formula & space group & theory & electron MFP at 300 K from r²SCAN [nm] \\
\hline
trigonal Hf$_2$O & P$\bar{3}$m1, trigonal & phonons alone in r2SCAN, at 300 K & 8.6 \\
MgPd5Si & P4/mmm & phonons alone in r2SCAN, at 300 K & 19.5 \\